Simulation summary

isolated Al atom on a suspended pristine 1T-HfS2 monolayer | RPBE on r2SCAN+rVV10 geometries (remark: the same calculation in r2SCAN+rVV10 missed its lab check; may not be converged) | ETS (through-sheet penetration, free atom = 0) 1.41 eV